| Formula | Space group | System | Method | Remark | Result |
|---|---|---|---|---|---|
| a-GaZnO (Ga:Zn = 1:2) | - | Ga atom (bonded to 4 O; 2.40 Å from the defect) at interstitial H (charge -1; as H on metal; nearest metals Ga at 1.6 Å, Ga at 2.4 Å, Zn at 3.0 Å, Zn at 3.2 Å and Zn at 3.3 Å) | LAK on r2SCAN geometries | such values missed their lab check; a learned potential made the glass; usually not the lowest form at this charge; includes a lasting rearrangement of the glass | ⁷¹Ga C_Q 19.7 MHz |
| self-supporting (101)-cut sheet of tetragonal anatase (I41/amd) TiO₂ made up of 6 layers of cations | - | 2×1 cell, bare, doped with 1 Al for Ti and 1 F for O per 39 Å² cell, dopants in the outermost cation layer | r2SCAN+rVV10 | not checked against measurements | shortest d(Al–F) 1.81 Å; average change in bond vectors far from the dopants 0.01 Å |
| α-cristobalite SiO₂(101) surface with 4.9 single silanol groups per nm² | - | band of the umbrella of CH3 bonded to Si (3 modes per cell) at the reacting site before the step O-SiMe3* + SiH(NMe2)3 → O-SiH(NMe2)2* + SiMe3(NMe2) (earlier: SiMe3(NMe2) binds at O-H and loses NMe2 as HNMe2), 1.6 nm² cell | r2SCAN+rVV10 | not checked against measurements | IIR per cell (E ⊥ surface) 19 km/mol |
| a Si dangling bond (backed by two Si and one O) near the interface of SiO2 on Si(001) | - | 1.2 Å into the Si from interface 1, total charge 0, reaction: Si-H + NH3 → Si-NH2 + H2 | RPBE + transition-state theory with a kT/h prefactor | one path at one site in one model; not checked against measurements | common logarithm of the forward rate coefficient in s⁻¹, with zero-point correction, at 125 °C 2.3; common logarithm of the forward rate coefficient in s⁻¹, with zero-point correction, at 400 °C 6.9; log10 kr (s⁻¹, ZPE-corrected, T = 125 °C) 2.7; log10 kr (s⁻¹, ZPE-corrected, T = 400 °C) 7.1 |
| hexagonal TaN (tantalum nitride) | P6̄2m, no. 189 | Mo impurity, rich limits set by the pure elements or spontaneous vacancies, ignoring other compounds | optB86b-vdW on r2SCAN geometries | the same calculation in r2SCAN missed its lab check; may not be converged with the cell's size; this route is in doubt | equilibrium activation energy for diffusion by the Ta vacancy mechanism, relative to its most stable site (Ta-rich limit) 6.74 eV; N-rich equilibrium activation enthalpy of diffusion via V_Ta, with its most stable site as the zero of energy 4.06 eV |
| reaction Si3H8* → SiH3SiHSiH3* + H* on Si-terminated IrSi(011) (axes b < a < c) precovered with 2.5 CH2CHCH2 per nm² | - | 1.57 nm² cell | RPBE//rev-vdW-DF2 | the layer rearranges into a higher form than its reference, and a lower one may exist; it binds differently on the clean surface; the clean surface's value is doubtful | transition-state destabilization relative to the clean surface, both energies referenced to the gas (positive = less stable) 1.63 eV |
| scission of surface-bound I2 to 2 surface-bound I atoms on the Co/Si termination of CoSi₂(110) | - | - | harmonic transition-state theory on rev-vdW-DF2 | this method missed its lab check on barriers; no saddle, as the path falls straight to the products; a reactant or product has no intact minimum | log10 of the reverse rate constant in s⁻¹ at 300 °C, per site at unit coverages -3.4 |
| amorphous In₂O₃ (a-In₂O₃) | - | In atom (bonded to 5 O; to 6 O without the defect; 2.37 Å from the defect) at an O vacancy (charge +2; the missing O was bonded to 4 In; nearest metals In at 2.4 Å, In at 2.4 Å, In at 2.4 Å, In at 2.5 Å and In at 3.1 Å) | DFT (r2SCAN) | such values missed their lab check, which had only other elements; a learned potential made the glass | ¹¹⁵In nuclear quadrupole coupling constant (C_Q) -392 MHz; quadrupole asymmetry parameter η 0.89 |